formula, space group, functional, remark, energy of mixing from ZrO2 and SnO2 in the P42/nmc structure [meV/atom]
Zr3SnO8, I-42m, rigid-ion Morse (force field), doubtful: the cell and its end members may not have kept one structure, 20.48
ZrSn3O8, I-42m, MACE-MPA-0+D3(BJ) (machine-learned potential), doubtful: the cell and its end members may not have kept one structure, 8.325